DFT results

Task: estimate the PET-MAD-S 1.6 (machine-learned potential) result for ZnTe in F-43m.
Answer: Γ-point frequency of the computational cell's topmost phonon branch 179.4 cm^-1

Q: What does MACE-MPA-0 (machine-learned potential) give for tetragonal Sn2ZrTiO6 in #107 (remark: doubtful: it relaxed to a cell whose proportions differ from the given one's by over 8%)?
A: The Γ-point frequency of the computational cell's topmost phonon branch is 807.7 cm^-1.

Task: estimate the GGA-PBE result for an ultrathin sheet of Bi2Sb2SeS5.
Answer: Γ-point frequency of the computational cell's topmost phonon branch 260.1 cm^-1

Task: estimate the SevenNet-l3i5 (machine-learned potential) result for WHf2VO8 in C222.
Answer: Γ-point frequency of the computational cell's topmost phonon branch 745.4 cm^-1

Task: estimate the SevenNet-0 (machine-learned potential) result for monoclinic Li4TaBiNb2O12 in #5.
Answer: Γ-point frequency of the computational cell's topmost phonon branch 716.4 cm^-1

Task: estimate the r²SCAN result for Si3Ge5 in P-43m.
Answer: Γ-point frequency of the computational cell's topmost phonon branch 411.6 cm^-1 and alloy formation energy referenced to the Fd-3m phases of silicon and germanium 17.59 meV per atom

Task: estimate the AM05 result for cubic LiCuTi4S8 in #216.
Answer: Γ-point frequency of the computational cell's topmost phonon branch 458.9 cm^-1 and mixing energy relative to LiTi2S4 and CuTi2S4 in the Fd-3m structure 3.457 meV per atom

Task: estimate the r²SCAN result for monoclinic Hg3ZnSeSTe2 in #8.
Answer: Γ-point frequency of the computational cell's topmost phonon branch 248.6 cm^-1 and mixing energy relative to Hg3ZnSe2Te2 and Hg3ZnS2Te2 in the Cm structure 3.163 meV per atom